First-principles data

harmonic transition-state theory on optB88-vdW//rev-vdW-DF2 gives the decomposition Mo((CH3)3CN)2(N(CH3)2)2(a) → Mo((CH3)3CN)2(N(CH3)2)(a) + N(CH3)2(a) on pre-covered Mo(321), 5.4 CH3 nm⁻² (in-plane cell area 1.67 nm²) (remark: the same calculation in rev-vdW-DF2 missed its lab check on clean surfaces' barriers; the barrier may be far too high, as the path may not begin at the reactant's lowest pose; the saddle has no imaginary mode on a rigid slab; the layer rearranges into a higher form than its reference, and a lower one may exist; the search may have missed a lower arrangement of the layer; may be too fast, as any rise to the separated fragments isn't counted) a log10 of the unblocked reaction probability per gas-surface encounter at 300 °C (no blocking by the layer) of -4.3.
harmonic transition-state theory on RPBE//rev-vdW-DF2 predicts that the reaction Ru(dmbd)(CO)3* → Ru(dmbd)(CO)2* + CO* on Ru(0001) precovered with 3.8 CO per nm² (1.59 nm² cell, dmbd: 2,3-dimethylbutadiene) (remark: may be too fast, as any rise to the separated fragments isn't counted) has a log10 of the unblocked reaction probability per gas-surface encounter at 300 °C (no blocking by the layer) of -6.2.